Computed values

With DFT (r2SCAN), we obtain for a Pd dopant on a Rh site (site 2 of 2) in tetragonal La₈Rh₅Ag (I4̄, #82) (1 in 10) a DOS within ~0.4 eV of EF of 0.681 states/eV per atom.
With DFT-PBEsol, we obtain for a neutral Ni-on-Al antisite in orthorhombic NbCo₃Ni₃Al (Amm2, #38) (32-atom cell) a DOS within ~0.4 eV of EF of 1.065 states/eV per atom, a spin polarization near EF of -34.30 %, a total magnetic moment per cell of 11.89 μ_B and a maximum spin magnetic moment on a single atom of 1.001 μ_B.
With DFT (LDA), we obtain for the neutral Li interstitial in trigonal Hf₂ZrNb₂S₁₀ (P3m1, #156) (45-atom cell) a DOS within ~0.4 eV of EF of 0.380 states/eV per atom.
Calculations on a neutral Ni-on-Ge antisite (4-fold site) in Ca2Ni4CuGe3 (P-4m2) (30-atom cell) with hybrid DFT (HSE06) yield a DOS within ~0.4 eV of EF of 0.436 states/eV per atom.
Calculations on a Sr dopant on a Ti site in Heusler TiCo₂Al (1 in 8) with rev-vdW-DF2 yield a DOS within ~0.4 eV of EF of 0.630 states/eV per atom, a spin polarization near EF of 27.19 %, a total magnetic moment per cell of 5.342 μ_B and a maximum spin magnetic moment on a single atom of 0.423 μ_B.
With r²SCAN+D3(BJ), we obtain for orthorhombic VCl₂I (Amm2, #38) a DOS within ~0.4 eV of EF of 0.347 states/eV per atom, a spin polarization near EF of 98.07 % and a maximum spin magnetic moment on a single atom of 1.874 μ_B.
With DFT-PBEsol, we obtain for an Y dopant on a Sr site (16-fold site) in rhombohedral Sr₅Ga₉ (R3̄m, #166) (1 in 10) a DOS within ~0.4 eV of EF of 0.396 states/eV per atom.
With DFT (r2SCAN), we obtain for a Br dopant on a S site in orthorhombic Pd₃S (Cmcm, #63) (1 in 8) a DOS within ~0.4 eV of EF of 0.503 states/eV per atom.
With HSEsol, we obtain for Sn2S3Te (P1) a DOS within ~0.4 eV of EF of 0.111 states/eV per atom.
Calculations on V3Mn4Si (R-3m) with AM05 yield a DOS within ~0.4 eV of EF of 0.659 states/eV per atom, a spin polarization near EF of -18.41 % and a maximum spin magnetic moment on a single atom of 0.397 μ_B.
With BEEF-vdW, we obtain for orthorhombic Ba₂Ag₃GaAl₄ (C222, #21) a DOS within ~0.4 eV of EF of 0.576 states/eV per atom.
Calculations on a Cd dopant on a Tl site in tetragonal PdAgTl₂Cl₆ (I4/m, #87) (1 in 6) with DFT-PBEsol yield a DOS within ~0.4 eV of EF of 0.227 states/eV per atom.